Simulation summary

Calculations on hexagonal La3NiIr2Zn3 (#189) with r2SCAN (remark: metallic, and in good metals electrons carry most of the heat) yield a bulk over shear modulus of 6.86, a longitudinal sound speed of 3.25 km/s, a transverse sound speed of 1.13 km/s, a mean sound speed of 1.29 km/s, a Debye temperature of 140 K and a minimum lattice thermal conductivity of 0.41 W/(m K).